compound  symmetry  case  functional  remark  result
V2W2CN3  Fmm2  -  optPBE-vdW  -  density of states within about 0.4 eV of the Fermi level 0.311 states/eV per atom
(110)-oriented TiCoNiZn surface  F-43m  10.2 Å film  DFT (LDA)  -  work function 4.7 eV
Sc7Si2Te2  Imm2  Br substituting for Te (7-fold site), 1 in 6  r2SCAN+rVV10  -  substitution energy 0.3 eV
(010)-oriented ZrNb2C3 surface  Immm  9.0 Å film  DFT (PBEsol)  -  work function 3.5 eV
AuTlS2  P4/mbm  Si substituting for Tl, 1 in 8  revTPSS  -  calculated gap between filled and empty levels 0.000 eV
Pt2Pd3  I4/mmm  neutral Pd vacancy (next to 8 Pd and 4 Pt), 25-atom cell  DFT (PBEsol)  -  density of states within about 0.4 eV of the Fermi level 1.581 states/eV per atom
Ga6As5Sb  Pm  -  DD-PBE0  -  calculated widest gap near the Fermi level 0.407 eV; calculated gap between filled and empty levels 0.407 eV
ordered Ta3.5Nb0.5N3  C2/m  -  PET-OMat-S (machine-learned potential)  -  volume 12 Å³ per atom
ordered PtSe1.8Te0.2  P1  neutral Pt-on-Se antisite (site 7 of 9), 30-atom cell, from the pure elements  MACE-MPA-0 (machine-learned potential)  doubtful: it includes the strain energy of another functional's geometry  defect formation energy 1.3 eV
Ca9Sn3O2  P-3m1  Mg substituting for Ca (14-fold site), 1 in 18  DFT (r2SCAN)  -  substitution energy 1.3 eV
A15 Nb3Au  -  As substituting for Nb, 1 in 24  r2SCAN+SOC  -  density of states within about 0.4 eV of the Fermi level 1.002 states/eV per atom
(11-20)-oriented RhCo2Ni surface  P3m1  3.8 Å film  DFT (PBEsol)  -  net moment 1.3 μB per atom
CaTi2N3  Immm  -  DFT (PBEsol)  -  density of states within about 0.2 eV of the Fermi level 0.366 states/eV per atom
(100)-oriented Pd2PtGe2 surface  Cmc2_1  3.8 Å film  HSEsol  -  calculated band gap 0.0 eV
RuIr6Ni  P4/mmm  neutral Ir-on-Ni antisite, 32-atom cell, from the pure elements  DFT (PBEsol)  -  defect formation energy -0.2 eV
Rh2NiSe6  P-1  -  hybrid DFT (HSE06)  -  calculated band gap 0.0 eV
(110)-oriented L21 Zr2TiAl surface  -  7.2 Å film  PBEsol+DMFT  -  largest lasting moment of a d shell in the paramagnet 1.227 μB; largest instantaneous moment of a d shell 1.950 μB; mass enhancement of the quasiparticles 1.662
Ti2CuH2  I4/mmm  -  DFT (r2SCAN)  -  energy of formation -0.3 eV per atom
(001)-oriented NbCuTe2 surface  P2_1/m  13.8 Å film  hybrid DFT (HSE06)  doubtful: it includes the strain energy of another functional's geometry  surface energy 0.4 J/m²
(100)-oriented TaPd2Cu surface  I4/mmm  3.8 Å film  hybrid DFT (HSE06)  -  calculated band gap 0.0 eV
(010)-oriented Sr3Pd2Sn3 surface  C2/m  9.3 Å film  HSE12s  -  calculated band gap 0.0 eV
Sc3ZrGa12  P4/mmm  Cd substituting for Sc (site 2 of 2), 1 in 6  BEEF-vdW  doubtful  density of states within about 0.4 eV of the Fermi level 0.374 states/eV per atom
Cs2TlSb  Imm2  -  PBEsol+D3(BJ)  -  calculated smallest direct gap 0.566 eV
Y2ZnMnO6  C2/m  Sb substituting for Mn, 1 in 4  DFT (r2SCAN)  -  net spin moment of the cell 10 μB; largest spin moment on one atom 3.399 μB